Q: What does AM05+U give for FeVO4-II (sheared by +2.25% between the [001] and [010] axes) (remark: not the ground state)?
A: The computed band-gap energy is 1.4 eV.
As measured, unstrained FeVO4 (phase I, P-1) has a band gap of 2.1 eV.

Q: What does DFT (LDA) give for tetragonal Cu2 Ge2 La1 (I4/mmm)?
A: The computed band-gap energy is 0.0 eV.

Q: What does LDA+SOC give for SrC2-II (C2/c)?
A: The computed band-gap energy is 2.2 eV.

Q: What does DFT-PBE give for corundum (Al2O3) (biaxial ε∥ = -1.2%, (0001) plane)?
A: The computed band-gap energy is 6.1 eV.
As measured, unstrained Al2O3 (α (corundum), R-3c) has a band gap of 9.0 eV (approximate value).

Q: What does DFT-PBE give for La2MgIn9 (P-3m1)?
A: The computed band-gap energy is 0.0 eV.

Q: What does DFT-PBEsol give for GeSi2N4 (Pm) (+3% uniaxial strain along [010], other dimensions held)?
A: The computed band-gap energy is 3.2 eV.

Task: estimate the HSE06@PBE result for monoclinic Ge3 N8 Si3 (Pm) (uniaxial ε_[010] = -2.25%, ε⊥ = 0).
Answer: computed band-gap energy 5.1 eV

Q: What does optB88-vdW give for tetragonal Al2 La1 O6 Y1 (P4/mmm) (under 2.5 GPa pressure)?
A: The computed band-gap energy is 3.2 eV.

Q: What does GW (G₀W₀@PBE) give for rutile SnO2 (P42/mnm)?
A: The computed band-gap energy is 2.2 eV.
As measured, it has a band gap of 3.5 eV (n-type electrode).

Q: What does PBE0@PBE give for zinc-blende BP (F-43m) (+0.8% biaxial strain in the (001) plane)?
A: The computed band-gap energy is 2.5 eV.
Experimentally, unstrained BP (zincblende, F-43m) has a band gap of 2.1 eV (300 K).

Q: What does HSE06@PBE give for rhombohedral F4 H3 K1 (R-3c)?
A: The computed band-gap energy is 9.6 eV.

Task: estimate the PBE+D3(BJ) result for ZnHgSSe (Pmm2) (+3% biaxial strain in the (001) plane).
Answer: computed band-gap energy 0.2 eV

Task: estimate the DFT-PBE result for trigonal Ge2 Sb1 Sc1 Te5 (P3m1) (biaxial ε∥ = -0.5%, (0001) plane).
Answer: computed band-gap energy 0.4 eV

Q: What does HSE06@PBE give for orthorhombic BaCl2 (Pnma)?
A: The computed band-gap energy is 6.3 eV.

Q: What does PBEsol0 give for orthorhombic Ba1 O6 Sr1 Zr2 (Pmm2) (uniaxial strain ε = -3% along [001])?
A: The computed band-gap energy is 5.4 eV.

Task: estimate the DFT-PBE result for In3PSb2 (P3m1) (on the lattice of In3AsSb2).
Answer: computed band-gap energy 0.0 eV